1. Ca2Pd3Zn (R-3m, rhombohedral), strontium incorporated on the calcium sublattice (SrCa), on 1 of 8 sublattice sites: HISS average DOS within approximately ±0.4 eV of the Fermi level 0.264 states/eV per atom
2. Mg15Bi (P-6m2, hexagonal), neutral nitrogen interstitial (N(i)), supercell size: 32 atoms: mBEEF average DOS within approximately ±0.4 eV of the Fermi level 0.385 states/eV per atom
3. Ba8Bi5Se (I-4, tetragonal), neutral bismuth vacancy (VBi) (site 1 of 2), supercell size: 28 atoms: optB88-vdW average DOS within approximately ±0.4 eV of the Fermi level 0.126 states/eV per atom
4. Fe3Ni (P2/m), Co substituting for Fe (8-fold site), 16.7% Co: BEEF-vdW average DOS within approximately ±0.4 eV of the Fermi level 0.894 states/eV per atom, spin polarization near the Fermi level -58.38 %, cell spin magnetic moment 16.06 μB, maximum atom-resolved spin moment 2.620 μB